DFT results

Compound & Case & Theory & Remark & Highest harmonic vibrational frequency of H [cm^-1] & net charge on H by Bader partitioning [e] \\
\hline
interstitial hydrogen in amorphous indium tungsten zinc oxide (In:W:Zn = 3:1:2) & charge: -1, H–In bonds: 1.84 Å, 2.04 Å, 2.21 Å, H to nearest O: 2.32 Å & r2SCAN meta-GGA & a learned potential made the glass; this method's wavenumbers just missed their lab check & 1527 & -0.46 \\